| Formula | Space group | Case | Method | Remark | Result |
|---|---|---|---|---|---|
| ordered BaHf0.5Zr0.5F6 | C222 | - | DFT (r2SCAN) | doubtful | hole effective mass (harmonic mean over directions) 1.880 mₑ |
| PbHg4SeTe4 | Imm2 | on the lattice of CdHg4SeTe4 | DFT-PBEsol | - | hole effective mass (harmonic mean over directions) 2.308 mₑ |
| C8H2Cl4O4 | C2/m | at 3 GPa | r2SCAN+D3(BJ) | - | hole effective mass (harmonic mean over directions) 2.755 mₑ |
| GeCl3F3Si | C2/m | at 1 GPa | DFT (LDA) | - | hole effective mass (harmonic mean over directions) 1.566 mₑ |
| Zn2HgSe3 | P1 | - | DFT (LDA) | doubtful: the gap is so narrow that the bands may be inverted | hole effective mass (harmonic mean over directions) 0.438 mₑ |
| C18H8N4O2 | C2/m | -1% uniaxial strain along [100] | rVV10 | doubtful | hole effective mass (harmonic mean over directions) 1.841 mₑ |
| ordered W0.75Mo0.25O3 | Pmmm | - | DFT-PBEsol | doubtful | hole effective mass (harmonic mean over directions) 1.690 mₑ |
| 2H-LiTaS2 | P63/mmc | -1.5% uniaxial strain along [1-100], other dimensions held | DFT-PBEsol | - | hole effective mass (harmonic mean over directions) 0.624 mₑ; strain-induced change in total energy 2.633 meV per atom; applied uniaxial stress (σ > 0 for tension) -3.385 GPa |
| C22H18B2 | P2_1/c | at 8 GPa | non-SCC DFTB+LJ (tight binding) | doubtful | hole effective mass (harmonic mean over directions) 6.195 mₑ |
| BeO | P42/mnm | +2% biaxial strain in the (100) plane | DFT (LDA) | - | hole effective mass (harmonic mean over directions) 2.444 mₑ |
| BeMgGe2P4 | I-4 | - | DFT (r2SCAN) | - | hole effective mass (harmonic mean over directions) 0.320 mₑ |
| LiLa2FeO6 | R-3 | +1.5% uniaxial strain along [0001] | hybrid DFT (HSE06) | not the ground state; doubtful | hole effective mass (harmonic mean over directions) 1.716 mₑ |
| C10H7Sb3 | P-1 | - | rVV10 | doubtful | hole effective mass (harmonic mean over directions) 0.714 mₑ |
| C8H6N2O2Se4 | P-1 | -0.8% biaxial strain in the (100) plane | rev-vdW-DF2 | - | hole effective mass (harmonic mean over directions) 0.489 mₑ |
| La3Li3Bi4 | I-43d | - | EV93 | - | hole effective mass (harmonic mean over directions) 0.437 mₑ |
| Al4ZrGeO10 | Amm2 | - | LAK | doubtful | hole effective mass (harmonic mean over directions) 1.405 mₑ |